Calculated properties

Formula	Space group	System	Method	Remark	600 K Seebeck coefficient when doped to 1e+18 carriers per cubic centimeter [uV/K]	600 K Seebeck coefficient when doped to 1e+19 carriers per cubic centimeter [uV/K]	600 K Seebeck coefficient when doped to 1e+20 carriers per cubic centimeter [uV/K]	600 K Seebeck coefficient when doped to 1e+21 carriers per cubic centimeter [uV/K]
Bi4MgO8	No. 2	p-type carriers	r2SCAN with spin–orbit coupling	The undoped crystal's own electrons and holes change the coefficient by 10 μV/K or more up to 10¹⁹ per cm³ at 900 K, and the second set's often at heavier doping and lower temperature too. Those values hang on the gap, and on giving electrons and holes the same relaxation time. r2SCAN usually makes a gap too narrow. HSE06 gives these bands a gap of 1.68 eV	737	539	342	155
Sr7H12Br2	No. 174	electron carriers	r2SCAN with spin–orbit coupling	-	-767	-569	-372	-186
BaC2O2N2 (barium cyanate)	No. 167	electron carriers	r2SCAN with spin–orbit coupling	-	-738	-540	-342	-154
Ba4ZrO6	R-3c	holes	HSE06 with spin–orbit coupling	-	671	474	282	125